PBEsol (partly with r2SCAN force constants) + T-matrix and Boltzmann transport gives Sb on the Si site in zinc-blende Ge0.5Si0.5 (space group No. 216) (ordered structure, +1 charge state, defect concentration 1×10²⁰ cm⁻³, electron-phonon scattering neglected) (remark: the same calculation in r2SCAN missed its lab check on dopants that give free carriers; the real, disordered material conducts heat much less well) a mean defect scattering rate of 0.5 THz phonons of 0.023 ns⁻¹, a mean defect scattering rate of 1 THz phonons of 0.52 ns⁻¹, a mean defect scattering rate of 1.5 THz phonons of 6.5 ns⁻¹, a mean defect scattering rate of 2 THz phonons of 130 ns⁻¹, a mean defect scattering rate of 3 THz phonons of 37 ns⁻¹ and a mean defect scattering rate of 4 THz phonons of 33 ns⁻¹.
DLPNO-CCSD(T)/CBS//B3LYP-D4 plus ωB97M-V/SMD solvation predicts that the aqueous Si-N bond-breaking etch reaction between two HF molecules and the Si(NH2)3-NH2 cluster model of SiN_x (3 extra explicit H2O, [preassociated etchant] = 1 M, associative mechanism) (remark: this method missed its lab check) has a ΔG(separated reactants → reactant complex) at 25 °C of -12.2 kJ/mol, a free energy of the Si–F bond-forming transition state TS1 relative to the isolated reactants at 25 °C of 3.2 kJ/mol, a G_rel of the 1st intermediate (adduct, T = 25 °C, referenced to separated reactants) of -50.1 kJ/mol, a TS2 free energy vs. free reactants (2 H transfers, 25 °C) of -42.3 kJ/mol, a Gibbs free energy of the second intermediate (adduct) relative to the separated reactants at 25 °C of -89.8 kJ/mol and a free energy at 25 °C of the third activated complex (cleavage of the Si-N bond) with the separated reactants taken as zero of -45.7 kJ/mol.
r2SCAN gives an O atom (bonded to 1 In, 1 Ga and 2 Zn; 2.96 Å from the defect) at interstitial H (charge +1; as a hydroxyl; nearest metals In at 2.5 Å, Zn at 2.5 Å, In at 2.7 Å, In at 2.7 Å and Zn at 2.7 Å) in amorphous In-Ga-Zn oxide (In:Ga:Zn = 1:1:2) (remark: not checked against measurements; a learned potential made the glass; without the cell's charged background, about 0.2 eV higher per unit of positive charge; with the core hole its sign may differ) an O 1s BE shift (initial state only) vs. mean O BE of the defect-free film of -0.13 eV and an initial-state O 1s core-level shift (CLS) from the same atom's binding energy in the pristine structure of 0.12 eV.
r2SCAN gives an O atom (bonded to 1 In and 3 Zn at 1.97 to 2.15 Å) in amorphous oxide of In and Zn in the atomic ratio 1:5 (non-defective cell, melt-quench realization 1) (remark: such values missed their lab check; a learned potential made the glass) a C_Q(¹⁷O) of 2.24 MHz and a quadrupolar asymmetry parameter η_Q of 0.81.
PBE0-D3(BJ)//ωB97X-D3(BJ) gives the gas-phase dissociative ionization e⁻ + SiF(OH)3 → Si(OH)3⁺ + F + 2 e⁻ (remark: not checked against measurements) a thermochemical reaction threshold ΔE(0 K) of 13.58 eV.
ωB97X-D3(BJ) gives gaseous Hf(NEtMe)4⁺ (doublet, cation of: tetrakis(ethylmethylamido)hafnium (TEMAH)) a minimum center–ligand bond length r(Hf–N) of 2.007 Å, a longest Hf–N distance from the central atom to a ligand of 2.280 Å, a smallest angle between two Hf–N bonds at the same Hf atom of 105 degrees and a maximum N-Hf-N angle of 116 degrees.
LDA gives rutile TiO2 with 1 Al for Ti and 1 F for O in 8 formula units (lowest arrangement found, (110) film clamped to the lattice of IrO2, space group Cm, the ideal rutile cell's axes a ≤ b) (remark: not checked against measurements; the cell is polar, so this may be a frozen ferroelectric's response; undoped rutile TiO2 comes out much too soft; includes local shifts around the defects) an ionic polarization calculated from formal charges of 35.8 μC cm⁻².
RPBE predicts that an ordered alloy with C on 1 of 8 N sites in AlN (space group P63mc) (wurtzite structure, neutral Al8N7C cell of symmetry Cm, in tension along [0001], other stresses relaxed) (remark: the cell distorts with no load, and only one orientation of that was followed) has a true tensile stress at 1% strain of 2.92 GPa, a true tensile stress at 2.5% strain of 7.61 GPa, a true tensile stress at 5% strain of 15.4 GPa, a true tensile stress at 7.5% strain of 22.7 GPa, a true tensile stress at 10% strain of 28.7 GPa and a true tensile stress at 12.5% strain of 32.9 GPa.
RPBE on r2SCAN+rVV10 geometries gives single Cu atom on free-standing monolayer 1H-MoSe2 with one Se of the top layer substituted by O (remark: not checked against measurements; the path crosses beside the opening) a penetration barrier from above, relative to the landing site of 2.17 eV and a through-sheet diffusion barrier from below, starting at the landing site of 2.21 eV.
LAK + Boltzmann transport with a constant mean free path predicts that YAu3 (space group No. 59) (r2SCAN cell and atomic positions, with b > c > a) (remark: the same calculation in r2SCAN missed its lab check; the mean Hall coefficient's sign depends on the scattering that is assumed) has an ordinary R_H at 295 K (H ∥ a, low-field limit, negative if electron-like) of 0.042 ×10⁻¹⁰ m³/C, an ordinary R_H at 295 K (H ∥ b, low-field limit, negative if electron-like) of 0.575 ×10⁻¹⁰ m³/C, an ordinary part of the weak-field Hall coefficient at 295 K for H//c (R_H < 0 if electron-like) of 4.66 ×10⁻¹⁰ m³/C and an ordinary Hall effect (OHE) coefficient averaged over orientations at 295 K (weak field, negative for electrons) of 1.76 ×10⁻¹⁰ m³/C.
DD-PBE0 on HSE06 geometries gives Ga on the Hf site in ordered Hf0.5Zr0.5O2 (space group No. 7) (polar orthorhombic, layer-by-layer Hf/Zr ordering on (001), defect charge -2, total spin 1/2, defect point group ≈ C1) (remark: this charge is never the stable one) a combined contribution of all gallium atoms to the net spin magnetisation of 0.48 electrons, a combined contribution of all hafnium atoms to the net spin magnetisation of 0.04 electrons, a combined contribution of all oxygen atoms to the net spin magnetisation of 0.39 electrons and a combined contribution of all zirconium atoms to the net spin magnetisation of 0.09 electrons.
scalar-relativistic r2SCAN gives a neutral He atom interacting with a neutral Li atom in vacuum (lowest-energy state found, μ > 0 for Li(δ+) polarity) a dipole moment μ at an interatomic distance of 0.05 Å of 0.00 D, a dipole moment μ at an interatomic distance of 0.07 Å of 0.01 D, a dipole moment μ at an interatomic distance of 0.1 Å of 0.03 D, a dipole moment μ at an interatomic distance of 0.125 Å of 0.09 D, a dipole moment μ at an interatomic distance of 0.15 Å of 0.22 D and a dipole moment μ at an interatomic distance of 0.2 Å of 1.09 D.
harmonic transition-state theory on optB88-vdW//rev-vdW-DF2 predicts that the reaction CH2C(O)CHC(C)O* → CH2C(O)CHCO* + C* on Co(0001) (remark: the same calculation in rev-vdW-DF2 missed its lab check on barriers) has a decadic logarithm of the forward rate coefficient in s⁻¹ at 200 °C of 4.1, a decadic logarithm of the forward rate coefficient in s⁻¹ at 300 °C of 5.8, a decadic logarithm of the forward rate coefficient in s⁻¹ at 400 °C of 7.0 and a common logarithm of the rate constant of the back reaction in s⁻¹ per site, at 300 °C and unit coverages of 6.9.
RPBE//rev-vdW-DF2 gives the reaction Pt(MeCp)(CH3)3* → Pt(MeCp)(CH2)(CH3)2* + H* on Si-terminated PtSi(011) (axes b < a < c) (remark: this method puts whole depositions too far uphill) a reaction energy for separately adsorbed reactants and products of -0.95 eV.
RPBE//rev-vdW-DF2 predicts that the surface reaction Al(CH3CH(CH2)CH3)3Cl(ads) + Rh(CO)2(ads) → Al(CH3CH(CH2)CH3)2Cl(ads) + Rh(CH3CH(CH2)CH3)(CO)2(ads) on RhAl(110) with Al/Rh termination (remark: this method puts whole depositions too far uphill; an adsorbate has partly split) has a reaction energy for separately adsorbed reactants and products of -0.34 eV.
PBEsol gives (Gd, F)-codoped Hf0.5Zr0.5O2 in the antipolar Pbca structure (6.25% cation and 3.12% anion substitution, respectively) (stress-free, Hf15Zr15Gd2O62F2 SQS supercell, one configuration) (remark: not checked against measurements) an energy difference from the polar Pca2_1 phase, E − E(Pca2_1) of -11.0 meV per formula unit.